Calculated properties

According to HSE06 + SOC, negative charge carriers (e⁻) in BiNaO6Sr3 [R-3c, #167] has a maximum PF/τ at 300 K of 2.7 ×10¹⁰ W/(m K² s), a maximum PF/τ at 600 K of 7.4 ×10¹⁰ W/(m K² s) and a maximum PF/τ at 900 K of 13 ×10¹⁰ W/(m K² s).

According to r²SCAN + SOC, hole carriers in C14H24Ag2F4O4S4 [P-1, #2] has a maximum PF/τ at 300 K of 5.3 ×10¹⁰ W/(m K² s), a maximum PF/τ at 600 K of 6.6 ×10¹⁰ W/(m K² s) and a maximum PF/τ at 900 K of 6.8 ×10¹⁰ W/(m K² s).

According to HSE06 + SOC, electrons in weberite-type La3TaO7 [Cmcm] has a maximum PF/τ at 300 K of 17 ×10¹⁰ W/(m K² s), a maximum PF/τ at 600 K of 26 ×10¹⁰ W/(m K² s) and a maximum PF/τ at 900 K of 32 ×10¹⁰ W/(m K² s).

According to HSE06 + SOC, holes in CsSrCl3 [P4/mbm] has a maximum PF/τ at 300 K of 11 ×10¹⁰ W/(m K² s), a maximum PF/τ at 600 K of 17 ×10¹⁰ W/(m K² s) and a maximum PF/τ at 900 K of 19 ×10¹⁰ W/(m K² s).

At the r²SCAN + SOC level, negative charge carriers (e⁻) in Mg2SeTe [Cm, #8] shows a peak thermoelectric power factor per relaxation time at 300 K for a thermopower magnitude of 100 μV/K or more of 1.9 ×10¹⁰ W/(m K² s), a peak thermoelectric power factor per relaxation time at 600 K for a thermopower magnitude of 100 μV/K or more of 11 ×10¹⁰ W/(m K² s) and a peak thermoelectric power factor per relaxation time at 900 K for a thermopower magnitude of 100 μV/K or more of 32 ×10¹⁰ W/(m K² s).

At the r²SCAN + SOC level, hole carriers in wolframite-type magnesium tungstate shows a maximum PF/τ at 300 K of 24 ×10¹⁰ W/(m K² s), a maximum PF/τ at 600 K of 36 ×10¹⁰ W/(m K² s) and a maximum PF/τ at 900 K of 37 ×10¹⁰ W/(m K² s).

According to HSE06 + SOC, hole carriers in Au3NbSe2Te2 [Cmm2, #35] has a maximum PF/τ at 300 K of 5.9 ×10¹⁰ W/(m K² s), a maximum PF/τ at 600 K of 21 ×10¹⁰ W/(m K² s) and a maximum PF/τ at 900 K of 38 ×10¹⁰ W/(m K² s).

At the r²SCAN + SOC level, hole carriers in GeSSe [P21/c, #14] shows a maximum PF/τ at 300 K of 26 ×10¹⁰ W/(m K² s), a maximum PF/τ at 600 K of 41 ×10¹⁰ W/(m K² s) and a maximum PF/τ at 900 K of 43 ×10¹⁰ W/(m K² s).

According to HSE06 + SOC, hole carriers in F7K3Si [P4/mbm, #127] (remark: The holes are so heavy that they may hop rather than move in bands, which the calculation assumes) has a maximum PF/τ at 300 K of 16 ×10¹⁰ W/(m K² s), a maximum PF/τ at 600 K of 15 ×10¹⁰ W/(m K² s) and a maximum PF/τ at 900 K of 13 ×10¹⁰ W/(m K² s).

At the HSE06 + SOC level, holes in Ba6ZrO8 [Fm-3m] shows a maximum PF/τ at 300 K of 26 ×10¹⁰ W/(m K² s), a maximum PF/τ at 600 K of 45 ×10¹⁰ W/(m K² s) and a maximum PF/τ at 900 K of 52 ×10¹⁰ W/(m K² s).

At the r²SCAN + SOC level, holes in Ba2ZrTiO6 [Fm-3m] shows a maximum PF/τ at 300 K of 36 ×10¹⁰ W/(m K² s), a maximum PF/τ at 600 K of 67 ×10¹⁰ W/(m K² s) and a maximum PF/τ at 900 K of 83 ×10¹⁰ W/(m K² s).

According to HSE06 + SOC, hole carriers in rubidium pentahydrogen diphosphate (RbH5P2O8) [C2/c, #15] (remark: The holes are so heavy that they may hop rather than move in bands, which the calculation assumes) has a maximum PF/τ at 300 K of 5.4 ×10¹⁰ W/(m K² s), a maximum PF/τ at 600 K of 5.3 ×10¹⁰ W/(m K² s) and a maximum PF/τ at 900 K of 5.4 ×10¹⁰ W/(m K² s).

According to r²SCAN + SOC, holes in Mg2ZnS3 [Cc] has a maximum PF/τ at 300 K of 22 ×10¹⁰ W/(m K² s), a maximum PF/τ at 600 K of 52 ×10¹⁰ W/(m K² s) and a maximum PF/τ at 900 K of 70 ×10¹⁰ W/(m K² s).

According to r²SCAN + SOC, electrons in ε-HfH2 [I4/mmm] (remark: The undoped crystal's own electrons and holes change the coefficient by 10 μV/K or more up to 10²¹ per cm³ at 300 K, up to 10²¹ at 600 K and up to 10²¹ at 900 K, and the second set's often at heavier doping and lower temperature too. Those values hang on the overlap, and on giving electrons and holes the same relaxation time. r2SCAN can close a real gap. HSE06 gives these bands no gap) has a maximum PF/τ at 300 K of 0.85 ×10¹⁰ W/(m K² s), a maximum PF/τ at 600 K of 4.9 ×10¹⁰ W/(m K² s) and a maximum PF/τ at 900 K of 13 ×10¹⁰ W/(m K² s).

At the r²SCAN + SOC level, negative charge carriers (e⁻) in AgInS4Te [Imma, #74] (remark: The undoped crystal's own electrons and holes change the coefficient by 10 μV/K or more up to 10¹⁸ per cm³ at 900 K, and the second set's often at heavier doping and lower temperature too. Those values hang on the gap, and on giving electrons and holes the same relaxation time. r2SCAN usually makes a gap too narrow. HSE06 gives these bands a gap of 1.16 eV) shows a maximum PF/τ at 300 K of 5.2 ×10¹⁰ W/(m K² s), a maximum PF/τ at 600 K of 15 ×10¹⁰ W/(m K² s) and a maximum PF/τ at 900 K of 25 ×10¹⁰ W/(m K² s).

At the HSE06 + SOC level, holes in HgZnTe2 [Cm] shows a peak thermoelectric power factor per relaxation time at 300 K for a thermopower magnitude of 100 μV/K or more of 4.5 ×10¹⁰ W/(m K² s) and a peak thermoelectric power factor per relaxation time at 600 K for a thermopower magnitude of 100 μV/K or more of 15 ×10¹⁰ W/(m K² s).